DFT results

- C12H22ClNO4 (space group P21): r2SCAN+rVV10 bulk modulus 15 GPa
- Y3Si2S8At (space group #15): r²SCAN formation energy -1.6 eV/atom
- Ca6Al7 intermetallic (space group #166): r²SCAN unscreened plasma energy of free electrons 3.79 eV, least unscreened plasma energy over polarisations 2.41 eV, lowest plasmon 12.11 eV, plasmonic quality −ε1/ε2 at 633 nm 0.57, sunlight absorbed by an opaque piece 32 %, daylight through a 10 nm film 32 %
- CsRb2AuO (cesium rubidium gold oxide) (space group #123): r2SCAN+rVV10 resistivity times mean free path along worst axis 600 ×10⁻¹⁶ Ω m²
- La3Ru2Ge4 (lanthanum ruthenium germanide) (space group #12): r²SCAN shear modulus 40.4 GPa, Young's modulus 105 GPa, Poisson ratio 0.30, density 7.49 g/cm³, hydrostatic bulk modulus 89.1 GPa, universal anisotropy index 1.0
- Rb2PoBr6 (space group I4/m): r2SCAN shifted to the HSE06 gap + spin-orbit coupling theoretical onset above band gap 0.22 eV, onset of direct absorption at 10 per μm 2.67 eV, direct absorption at 589 nm 0.00 per μm, efficiency of an ideal solar cell 0.5 μm thick by direct absorption 9.4 %
- InGeO3 (space group #162): r2SCAN shifted to the HSE06 gap onset of direct absorption at 1 per μm 3.05 eV, theoretical onset above band gap 0.32 eV, onset of direct absorption at 10 per μm 4.39 eV, direct absorption at 589 nm 0.00 per μm, efficiency of an ideal solar cell 0.5 μm thick by direct absorption 3.4 %
- Fr5AmO6 (francium americium oxide) (space group #12): r²SCAN electron density of states mass 5.1 m_e, effective density of conduction states at 300 K 2.9e+20 per cm³, distance to the next conduction band of its spin 0.01 eV, distance to the conduction bottom of the other spin 0.97 eV, hole mass 9.2 m_e, hole density of states mass 6.1 m_e
- Nd3Si2S8I (space group #15): r²SCAN bulk over shear modulus 2.21, longitudinal sound speed 4.46 km/s, transverse sound speed 2.37 km/s, mean sound speed 2.65 km/s, Debye temperature 273 K, minimum lattice thermal conductivity 0.61 W/(m K)
- C4H4O4 (space group #7): r2SCAN+rVV10 elastic constant (C44) 16.5 GPa, elastic constant (C55) 13.1 GPa, elastic constant (C66) 6.4 GPa, elastic constant (C15) 2.3 GPa, elastic constant (C25) 5.7 GPa, elastic constant (C35) 6.9 GPa
- Sc2IrZn intermetallic (space group #225): r²SCAN electrons per atom (filled shells, Sc 3d) 2.0, band centre from the Fermi level (filled shells, Sc 3d) -2.27 eV, electrons per atom (filled shells, Ir 5d) 8.1, band centre from the Fermi level (filled shells, Ir 5d) -2.88 eV, electrons per atom (filled shells, Zn 3d) 9.9, band centre from the Fermi level (filled shells, Zn 3d) -7.50 eV
- La(CN2)Cl (space group #11): r²SCAN mean Bader basin volume (La) 19.1 Å³, mean Bader basin volume (C) 5.7 Å³, mean Bader basin volume (N) 15.1 Å³, mean Bader basin volume (Cl) 25.3 Å³